Calculated properties

With SOGGA, we obtain for a neutral F interstitial in CuSiF6 (P-1) (32-atom cell) a net spin moment of the cell of 5 μB and a largest spin moment on one atom of 0.943 μB.
With TASK, we obtain for Cd substituting for Ag in CsAgTeS3 (P21/c) (1 in 4) (remark: doubtful) a net spin moment of the cell of 1.016 μB.
Calculations on Mg substituting for Ti in anatase TiO2 (I41/amd) (1 in 10) with r²SCAN yield a net spin moment of the cell of 2 μB and a largest spin moment on one atom of 0.193 μB.
Calculations on Sb at the Mo position (Sb<sub>Mo</sub>) (site 2 of 2) in β-MgMoO<sub>4</sub> (1 of 4 replaced) with GGA-PBEsol yield a net spin moment of the cell of 1 μB and a largest spin moment on one atom of 0.237 μB.
With GGA-PBEsol, we obtain for Pb at the Al position (Pb<sub>Al</sub>) in monoclinic Al1 H1 O5 S1 (C2/c, monoclinic) (1 of 4 replaced) a net spin moment of the cell of 1 μB and a largest spin moment on one atom of 0.196 μB.
With TM, we obtain for Ta at the Hf position (Ta<sub>Hf</sub>) in cubic HfVMn<sub>4</sub> intermetallic (F-43m, cubic) (1 of 4 replaced) (remark: doubtful) a net spin moment of the cell of 10.67 μB and a largest spin moment on one atom of 0.803 μB.
With GGA-PBEsol, we obtain for Ga at the Mg position (Ga<sub>Mg</sub>) (site 2 of 2) in rhombohedral magnesium zinc tungsten oxide Mg<sub>2</sub>ZnWO<sub>6</sub> (R3, rhombohedral) (1 of 8 replaced) (remark: doubtful: the cell isn't fully relaxed) a net spin moment of the cell of 0.098 μB and a largest spin moment on one atom of 0.014 μB.
With DFT-LDA, we obtain for F at the O position (F<sub>O</sub>) (site 1 of 3) in orthorhombic Ge1 O4 Sr2 (Ama2, orthorhombic) (1 of 24 replaced) a net spin moment of the cell of 1 μB and a largest spin moment on one atom of 0.367 μB.